First-principles data

Compound & Space group & System & Theory & Remark & Result \\
\hline
O$_{8}$Ta$_{2}$Zn$_{3}$ & C2/c & - & DFT-r2SCAN & - & minimum tantalum–oxygen bond distance d$_{min}$ 1.89 Å; minimum zinc–oxygen bond distance d$_{min}$ 1.92 Å \\
In0.378Al0.622As & F-43m & random alloy & DFT-HSE06 & - & calculated E$_{g}$ (with SOC) 1.76 eV; calculated band-gap bowing 0.53 eV \\
monoclinic HfO$_{2}$ & - & W$_{Hf}$-V$_{O}$ pair & PBE0 & - & binding energy (positive = bound) for (W$_{Hf}$-V$_{O}$)$^{+4}$ from W$_{Hf}^{+2}$ + V$_{O}^{+2}$ -0.74 eV; binding energy (positive = bound) for (W$_{Hf}$-V$_{O}$)$^{+3}$ from W$_{Hf}^{+1}$ + V$_{O}^{+2}$ -0.18 eV; binding energy (positive = bound) for (W$_{Hf}$-V$_{O}$)$^{+2}$ from W$_{Hf}^{0}$ + V$_{O}^{+2}$ 0.16 eV; binding energy (positive = bound) for (W$_{Hf}$-V$_{O}$)$^{+1}$ from W$_{Hf}^{0}$ + V$_{O}^{+1}$ 0.54 eV; binding energy (positive = bound) for (W$_{Hf}$-V$_{O}$)$^{0}$ from W$_{Hf}^{0}$ + V$_{O}^{0}$ 0.83 eV; binding energy (positive = bound) for (W$_{Hf}$-V$_{O}$)$^{-1}$ from W$_{Hf}^{-1}$ + V$_{O}^{0}$ 1.08 eV \\
Tb$_{3}$CuSnS$_{7}$ & P6$_{3}$ & Al-for-Sn substitution & r²SCAN with HSE06 band edges & further charges may be stable; 4f levels left out & E(0/-1) - E$_{VBM}$ 0.43 eV; E$_{CBM}$ - E(0/-1) 2.13 eV \\
Nb2RhS6 & C2/m & - & r²SCAN+rVV10 & - & minimum rhodium–sulfur bond distance d$_{min}$ 2.31 Å; minimum niobium–sulfur bond distance d$_{min}$ 2.47 Å \\
ClInO$_{3}$Se & Pbca & - & r²SCAN+rVV10 & - & energy cost of exfoliation per unit area (ΔE$_{exf}$) 17.2 meV/Å²; E$_{exf}$ 36 meV per atom; monolayer ionization potential 7.71 eV; monolayer electron affinity 3.44 eV; out-of-plane distance between a layer's outermost nuclei 6.69 Å \\
C$_{10}$H$_{12}$CdN$_{4}$O$_{4}$ & P$\bar{1}$ & S$_{O}$, 2i site at (0.13, 0.29, 0.89) & r²SCAN+rVV10 with HSE06 band edges & further charges may be stable & E(+1/0) - E$_{VBM}$ 1.10 eV; E$_{CBM}$ - E(+1/0) 3.83 eV \\
Ga$_{5}$O$_{12}$Sc$_{3}$ & Ia$\bar{3}$d & H$_{i}$ & r²SCAN with HSE06 band edges & - & E(+1/-1) - E$_{VBM}$ 4.26 eV; E$_{CBM}$ - E(+1/-1) 1.19 eV \\
2H-AgGaO2 & P63/mmc & (10-11) surface, ending in half a plane of Ga over O & DFT-r2SCAN & - & occupied surface-state energy referenced to the valence band top 0.11 eV; direction-averaged surface stress (tensile positive) 0.1 N/m \\
GeInS$_{3}$ & P$\bar{3}$1m & N$_{S}$, at the allowed chemical potentials that minimize its formation energy & r²SCAN+rVV10 with HSE06 band edges & - & E$_{form}$ (E$_{F}$ at midgap) 2.84 eV \\
In$_{2}$IrO$_{6}$ & P4$_{2}$/mnm & (1 0 1) slab, top layer InO, then O, from the bulk band edges & DFT-r2SCAN & - & electron affinity χ 5.60 eV \\
DyNi2Ga3 & P6/mmm & dilute Te solute & DFT-r2SCAN & it replaces Dy; with a chemical potential of -1.55 eV for the replaced atom & solution energy relative to the elemental solute 0.51 eV \\
PtTe$_{2}$ & P$\bar{3}$m1 & Ir as a dilute alloying solute & r²SCAN+rVV10 & it replaces Pt & ΔH$_{soln}$ (at solute saturation) -0.01 eV; volume change 0.2 Å³ per solute atom \\
CaMgPt & Pnma & - & DFT-r2SCAN & - & DOS at E$_{F}$ with SOC 0.35 per eV per atom; cohesion energy calculated with SO coupling 3.82 eV per atom \\
Al$_{4}$BaS$_{7}$ & Pmn2$_{1}$ & (1 1 0) slab, top layer Al, then S, from the bulk band edges & DFT-HSE06 & - & IP 7.30 eV \\
Ca$_{3}$InP$_{3}$ & Pnma & V$_{P}$, Wyckoff position 4c at (0.25, 0.25, 0.63) & r²SCAN with HSE06 band edges & further charges may be stable & E(+3/+1) - E$_{VBM}$ 0.15 eV; E$_{CBM}$ - E(+3/+1) 1.52 eV; E(+1/0) - E$_{VBM}$ 1.63 eV; E$_{CBM}$ - E(+1/0) 0.05 eV \\
AgAl$_{2}$CuS$_{4}$ & I$\bar{4}$2m & (0 0 1) slab, top layer Cu (out of AgCu), then 2 S, from the bulk band edges & DFT-HSE06 & - & IP 5.65 eV \\
O$_{6}$Sr$_{3}$W & P2$_{1}$/c & (0 1 0) slab, top layer O, then O and SrO, from the bulk band edges & DFT-HSE06 & - & IP 6.79 eV \\
Ba$_{2}$La$_{3}$Si$_{7}$ & P$\bar{6}$2m & (11$\bar{2}$0) slab, top layer Si, then Si and 2 La and, on the other side, top layer La, then 2 Si, 2 Si and Ba$_{2}$Si & DFT-r2SCAN & - & mean surface energy γ 0.94 J m⁻²; half the trace of the mean surface stress tensor (tensile positive) 0.5 N/m \\
strontianite (CO$_{3}$Sr) & - & (1 0 1) slab, top layer 2 O, then SrC, from the bulk band edges & DFT-r2SCAN & - & electron affinity χ 0.69 eV \\
ZnInPS & R3m & self-trapped electron & DFT-r2SCAN & no self-trapped carrier was found & energy gain upon self-trapping 0.00 eV \\
Ga$_{2}$Se$_{4}$Zn & P$\bar{4}$2m & Co$_{Zn}$, at the allowed chemical potentials that minimize its formation energy & r²SCAN with HSE06 band edges & further charges may be stable & E$_{form}$ (E$_{F}$ at midgap) -0.02 eV \\
γ-O$_{7}$Si$_{2}$Y$_{2}$ & - & P$_{Si}$ & DD-RSH-CAM & - & E(+1/-1) - E$_{VBM}$ 7.00 eV; E$_{CBM}$ - E(+1/-1) 1.74 eV; E(-1/-3) - E$_{VBM}$ 8.09 eV; E$_{CBM}$ - E(-1/-3) 0.65 eV \\
BBaBiO$_{4}$ & Pnma & V$_{B}^{0}$, at the B-rich extreme & DFT-r2SCAN & - & unrelaxed defect formation energy 10.86 eV; variation of the total magnetic moment 1 μ_B \\
Ge$_{2}$S$_{3}$ & Pnma & Br$_{S}$, 4c site at fractional coordinates (0.18, 0.25, -0.0), growth optimized for forming this defect & r²SCAN+rVV10 with HSE06 band edges & further charges may be stable & formation energy at the VBM for charge state +1 -0.09 eV \\
cubic O$_{3}$Sc$_{2}$ & - & Zr$_{Sc}$-V$_{Sc}$ pair & PBE0 & the host may rearrange around Zr_Sc–v_Sc(+2); the host may rearrange around Zr_Sc–v_Sc(+1) & E(+2/+1) - E$_{VBM}$ 1.06 eV \\
sapphire (Al$_{2}$O$_{3}$) & - & Ni$_{i}$ & r²SCAN with HSE06 band edges & - & zero-phonon line for hole capture in charge state +1 4.65 eV; Franck-Condon shift d$_{FC}$ for capture of a hole by a center of charge +1 1.52 eV; average phonon energy ⟨ħω⟩ for hole trapping at a defect of charge +1 82 meV; lower bound on the HR factor for hole capture at charge +1 18.6; classical barrier ΔE$_{b}$ for non-radiative hole capture in the +1 charge state 1.62 eV; E$_{em}$ (radiative h⁺ capture, initial charge +1) 3.13 eV \\
BaF$_{6}$Ge & R$\bar{3}$ & (14$\bar{5}$0) slab, top layer F (out of BaGeF$_{2}$), then half a layer of F, half a layer of F, BaGeF (out of BaGeF$_{2}$) and 2 F & DFT-r2SCAN & - & surface energy 0.36 J m⁻² \\
NTa$_{3}$Zr$_{3}$ & Fd$\bar{3}$m & (1 0 0) slab, top layer half a layer of Ta$_{2}$N$_{2}$, then 2 Ta & DFT-r2SCAN & - & perpendicular relaxation of the outermost tantalum atoms away from the slab's central plane -0.23 Å; perpendicular relaxation of the outermost nitrogen atoms away from the slab's central plane -1.04 Å \\
LaPd2SbP & P4/nmm & (001) surface, ending in half a plane of Pd over Sb & DFT-r2SCAN & - & surface energy 1.22 J m⁻² \\
Nb$_{3}$Te$_{0.25}$Bi$_{0.75}$ & Pm$\bar{3}$n & random substitutional alloy & DFT-r2SCAN & - & heat of formation -0.10 eV per atom \\
Mg6ZrO8 & Fm-3m & O vacancy, site 24e at 0.24 0 0 & DD-RSH-CAM & The perfect crystal gains by a distortion that a defect or a carrier set off in another calculation, so it is probably unstable at 0 K, and these numbers are for the undistorted form & E(+2/+1) - E$_{VBM}$ 4.15 eV; E$_{CBM}$ - E(+2/+1) 3.98 eV; E(+1/0) - E$_{VBM}$ 5.32 eV; E$_{CBM}$ - E(+1/0) 2.81 eV; E(0/-1) - E$_{VBM}$ 7.20 eV; E$_{CBM}$ - E(0/-1) 0.93 eV \\